Formula; System; Method; Remark; Result
As⁻ + SiH3 channel in DEA to As(SiH3) in the gas phase; -; PBE0-D3(BJ)//ωB97X-D3(BJ); not checked against measurements; reaction threshold energy from thermochemistry at 0 K 1.68 eV
Si0.5Ge0.5(100)-(2×1):Cl surface with one Cl bonded to each dimer atom; recoil ejection of SiCl from the surface, 7.69 eV center-of-mass recoil of SiCl along the outward normal, with its Si atom 2.03 Å below the highest atom and 3 Si-Ge bonds to the substrate, cell area 1.22 nm², T = 0 K, one trajectory; r2SCAN molecular dynamics; -; largest displacement of any substrate atom when the SiCl fragment breaks free of the surface 0.86 Å